Computed values

Er3Os (space group Pnma); DFT (r2SCAN); ħω_p (intraband, unscreened) 2.10 eV; lowest plasmon excitation energy 13.62 eV; solar absorptance of an opaque sample 45 %; T_vis of a 10 nm film 23 %; width of the hyperbolic frequency range 0.00 eV; absorptive part ε_2 of the interband dielectric function averaged from 800 to 2500 nm 37
LaMg6Zn6 (space group Immm); DFT (r2SCAN); ħω_p (intraband, unscreened) 4.81 eV; lowest bare plasma energy over all polarisations 3.77 eV; lowest plasmon excitation energy 11.75 eV; LSPR quality factor −ε′/ε″ (λ = 633 nm) 0.93; solar absorptance of an opaque sample 26 %; T_vis of a 10 nm film 16 %
CuPt4Sr2P3 (space group P-4m2, no. 115); DFT (r2SCAN); ħω_p (intraband, unscreened) 4.19 eV; lowest bare plasma energy over all polarisations 3.01 eV; lowest plasmon excitation energy 14.93 eV; solar absorptance of an opaque sample 49 %; T_vis of a 10 nm film 33 %; width of the hyperbolic frequency range 0.00 eV
Mg5Ga5Al2 (space group C2/m); DFT (r2SCAN); ħω_p (intraband, unscreened) 6.43 eV; lowest bare plasma energy over all polarisations 6.23 eV; lowest plasmon excitation energy 13.40 eV; LSPR quality factor −ε′/ε″ (λ = 633 nm) 0.88; solar absorptance of an opaque sample 20 %; T_vis of a 10 nm film 12 %